DFT results

Nb3TiCN3 (P4mm) by BEEF-vdW (remark: doubtful: it includes the strain energy of another functional's geometry) → formation energy per atom -1.01 eV per atom
Sc4SnC2Se (P-6m2) by DFT-LDA → formation energy per atom -1.00 eV per atom
TiAs (P-6m2) by DFT-LDA → average DOS within approximately ±0.2 eV of the Fermi level 1.006 states/eV per atom, mean carrier speed at the Fermi energy 2.190 10⁵ m/s, spin polarization ratio near the Fermi energy -8.23 %, largest local magnetic moment (spin contribution) 0.423 Bohr magnetons
NaGeCl3 (R3c) by GGA-PBEsol → lowest ω_opt(Γ) (< 0 if imaginary) 44.74 cm⁻¹, mean high-frequency relative permittivity 3.421, isotropically averaged refractive index n(λ → ∞) 1.850, optical anisotropy Δn (n_e − n_o) -0.004
TiMoS2Te2 (P3m1) by rVV10 → lowest ω_opt(Γ) (< 0 if imaginary) 22.43 cm⁻¹
TaP (I41md), uniaxially strained by -2.4% along [110] by SG4 → lowest ω_opt(Γ) (< 0 if imaginary) 145.3 cm⁻¹
BaLaZn2Ge2 (P-3m1) by AM05 → formation energy per atom -0.60 eV per atom
LaLuCu2O2Se2 (P4mm), -1.6% uniaxial strain along [100] by r²SCAN → static relative permittivity 20.1
Ti3Au2Pb (P4/mmm) by r²SCAN → average volume per atom 18.6 Å^3/atom
SnFBr (C2/m), under an applied pressure of 8 GPa by rVV10 (remark: without LO-TO splitting) → highest-frequency Γ mode without LO–TO splitting 278 cm⁻¹
hexagonal close-packed Rh by r²SCAN → product of resistivity and electron mean free path along the c direction 2.696 10⁻¹⁶ Ω m²
ZnCd2Al3Bi3S3 (Cm) by GGA-PBEsol → Voigt–Reuss–Hill shear modulus 20.07 GPa, VRH Young's modulus 52.90 GPa, VRH Poisson's ratio 0.318, longitudinal wave speed c_L in a polycrystal 3.675 km s⁻¹, v_t (polycrystal) 1.898 km s⁻¹, Debye temperature from elastic constants 210.4 K
Ti4InAl (P-6m2) by HSE (remark: doubtful: it includes the strain energy of another functional's geometry) → formation energy per atom -0.24 eV per atom
Li2HgCl3I (P1) by rev-vdW-DF2 → average volume per atom 27.8 Å^3/atom
CsCuF5 (C2/m), in the CsAgF5 lattice by PET-MAD-S 1.6 (machine-learned potential) (remark: without LO-TO splitting) → highest-frequency Γ mode without LO–TO splitting 671 cm⁻¹
HfScAu8Zn2 (P-1) by GGA-PBEsol → average volume per atom 17.0 Å^3/atom